First-principles data

r2SCAN+rVV10 gives the monoclinic polymorph of ZrO2 (space group P21/c) (clamped to the polar phase's (001) plane at +3% biaxial strain, in its own lowest orientation) an average Bader charge per Zr atom of 2.68 e and an average Bader charge per O atom of -1.34 e.